IrCl on the (111) surface of iridium precovered with 3.9 nitrogen atoms per nm², 1.03 nm² cell by r2SCAN+rVV10//rev-vdW-DF2 (remark: the same calculation in rev-vdW-DF2 missed its lab check on clean surfaces) => ΔE_f (vs. Ir(s), HCl(g), H2(g)) 0.59 eV, change in adsorption energy relative to the clean surface (positive = weaker binding) 0.64 eV
Cu interstitial near the amorphous HfO2/amorphous In3GaZn2O8 interface, 0.5 Å into the amorphous In3GaZn2O8 from interface 2, bonded to 4 O + 1 Zn at charge +3, bonded to 2 O + 1 Zn at charge +1, Fermi level at the VBM of amorphous In3GaZn2O8, against fcc Cu by r2SCAN (remark: one site in one model; includes a wider rearrangement of the stack; not converged with the cell's size; not checked against measurements) => ΔE_f, charge state +3 -2.01 eV